ordered TaW0.5Mo0.5 [F-43m], Ag at the Mo position (Ag_{Mo}), 1 in every 8 substituted by r2SCAN+SOC => density of states within about 0.4 eV of the Fermi level 0.710 states/eV per atom
Mo6Ta2Ti [P-31m], Ag at the Mo position (Ag_{Mo}), 1 in every 18 substituted by DFT (PBEsol) => density of states within about 0.4 eV of the Fermi level 0.749 states/eV per atom
H6OsSr2 [Fm-3m], (110) slab, film thickness 5.3 Å by r2SCAN+SOC => ionization potential 3.45 eV
Co2HfSi2 [I4/mmm], Ag substituting for Co, 1 in 10 by DFT (r2SCAN) => density of states within about 0.4 eV of the Fermi level 0.530 states/eV per atom
Ag4Sc [I4/m], (110) slab, film thickness 9.2 Å by MVS => density of states within about 0.2 eV of the Fermi level 0.598 states/eV per atom
ScSiY [I4/mmm] by SevenNet-l3i5 (machine-learned potential) => elastic constant C44 27.07 GPa, Poisson's ratio (Hill average) 0.322, longitudinal speed of sound in a polycrystal 5.497 km/s, transverse speed of sound in a polycrystal 2.820 km/s, elastic Debye temperature 331.3 K
AlAu2Ti5 [I4/mmm], (100) slab, film thickness 10.0 Å by DFT (PBEsol) => work function 4.09 eV
AuCsPRb [Ama2] by DFT (PBEsol) => elastic Debye temperature 116.2 K
NiAu2CuSn2 [Immm], (100) surface, 7.9 Å film by DFT (r2SCAN) => surface energy 0.91 J/m²
AlBInP3 [P3m1], (11-20) slab, film thickness 7.4 Å by DFT (PBEsol) => ionization potential 5.29 eV
Co2Fe3Ni4Pt3 [Pm], Cu at the Ni position (Cu_{Ni}) (next to 4 Fe, 5 Ni and 3 Pt), 1 in every 8 substituted by DFT (r2SCAN) => substitution energy 0.30 eV
CaPd4Au8 [C2/m] by r2SCAN+rVV10 => density of states within about 0.4 eV of the Fermi level 0.366 states/eV per atom